| compound | system | theory | remark | result |
|---|---|---|---|---|
| the reaction H2O* → OH* + H* on Si-terminated IrSi(011) (axes b < a < c) precovered with 15.3 Si per nm² | 1.57 nm² cell | optB88-vdW//rev-vdW-DF2 | the same calculation in rev-vdW-DF2 missed its lab check on clean surfaces' barriers; the surface itself rearranges; the layer is metastable | E_a from the adsorbed reactant 0.25 eV; reverse activation energy relative to the separately adsorbed products 2.18 eV |
| loss of one H atom from adsorbed CH₃C(C)NH₂ to the Co/Si-terminated CoSi₂(110) surface, leaving CH₂C(C)NH₂* and H* | - | RPBE//rev-vdW-DF2 | the barrier may be too low, as DFT didn't follow the whole path | E_a from the adsorbed reactant 1.40 eV |
| loss of one H atom from adsorbed SiH(CH₃)₃ to the Mo(110) surface, leaving Si(CH₃)₃* and H*, at a fluorine precoverage of 10.7 atoms per nm² | 1.12 nm² cell | r2SCAN+rVV10//rev-vdW-DF2 | the same calculation in rev-vdW-DF2 missed its lab check on clean surfaces' barriers; the layer rearranges into a higher form than its reference, and a lower one may exist; the layer has a lower arrangement that the search missed | E_a from the adsorbed reactant 0.14 eV |
| CH₃C(CH₂)CH₃ elimination step Cu(CH₃C(CH₂)CH₃)* ⟶ Cu* + CH₃C(CH₂)CH₃* on an η2-CuAl(001) slab with mixed Al/Cu termination (lattice axes b < c < a) | - | rev-vdW-DF2 | this method missed its lab check | E_a from the adsorbed reactant 0.98 eV |